Simulation summary

With PET-MAD-S 1.6 (machine-learned potential), we obtain for monoclinic Hf4Se3STe4 [Cm] (remark: doubtful: it includes the strain energy of another functional's geometry) a ΔH_mix relative to HfSTe (P2/m) and HfSeTe (P2/m) of 0.877 meV/atom. With HSE06+D3(BJ), we obtain for monoclinic Hf4SeS3Te4 [Cm] (remark: doubtful: it includes the strain energy of another functional's geometry) a ΔH_mix relative to HfSTe (P2/m) and HfSeTe (P2/m) of 1.827 meV/atom. With MS1, we obtain for Hf2SeSTe2 [C2/m] (remark: doubtful: it includes the strain energy of another functional's geometry) a ΔH_mix relative to HfSTe (P2/m) and HfSeTe (P2/m) of 1.394 meV/atom.